First-principles data

H3S2Zr2 (space group R3m) / DFT (r2SCAN) / density ρ: 4.90 g/cm^3 / energy relative to the most stable decomposition products: 60 meV/atom / energy of cohesion: 4.55 eV per atom / N(EF): 0.53 per eV per atom
Ag3NaO6Si2 (space group Pca21) / r²SCAN+rVV10 / density ρ: 5.29 g/cm^3 / energy relative to the most stable decomposition products: 36 meV/atom / energy of cohesion: 4.94 eV per atom
NiB4O7 (space group F-43m) / r²SCAN+U / density ρ: 3.65 g/cm^3 / energy relative to the most stable decomposition products: 128 meV/atom
KIO3 (space group R3c) / DFT (r2SCAN) / density ρ: 4.00 g/cm^3 / energy relative to the most stable decomposition products: -93 meV/atom / energy of cohesion: 3.12 eV per atom [expt.: KIO3 (monoclinic): density 3.93 g/cm³ (305 K)]
Ag3O4V (space group P-43n) / r²SCAN+U / density ρ: 6.41 g/cm^3 / energy relative to the most stable decomposition products: 32 meV/atom
MgO3Pd (space group R-3) / DFT (r2SCAN) / density ρ: 5.65 g/cm^3 / energy relative to the most stable decomposition products: 15 meV/atom / energy of cohesion: 4.36 eV per atom
Fe8GeMn4Si3 (space group R-3m) / DFT (r2SCAN) / density ρ: 7.79 g/cm^3 / energy relative to the most stable decomposition products: 111 meV/atom / energy of cohesion: 4.38 eV per atom / N(EF): 0.54 per eV per atom
C3N4Na4 (space group I-42d) / DFT (r2SCAN) / density ρ: 1.85 g/cm^3 / energy relative to the most stable decomposition products: 171 meV/atom / energy of cohesion: 4.56 eV per atom
KSc2InS4 (space group P2/m) / DFT (r2SCAN) / density ρ: 3.38 g/cm^3 / energy relative to the most stable decomposition products: 33 meV/atom / energy of cohesion: 4.66 eV per atom
BeP2 (space group C2/c) / DFT (r2SCAN) / density ρ: 2.49 g/cm^3 / energy relative to the most stable decomposition products: -217 meV/atom / energy of cohesion: 3.92 eV per atom [expt.: BeP2 (phase not stated): density 2.49 g/cm³]
BiCs4In2Sb3 (space group Cmcm) / r²SCAN+rVV10 / density ρ: 4.93 g/cm^3 / energy relative to the most stable decomposition products: 29 meV/atom / energy of cohesion: 2.47 eV per atom
L12 Al3Mg / DFT (r2SCAN) / density ρ: 2.54 g/cm^3 / energy relative to the most stable decomposition products: 17 meV/atom / energy of cohesion: 3.12 eV per atom / N(EF): 0.33 per eV per atom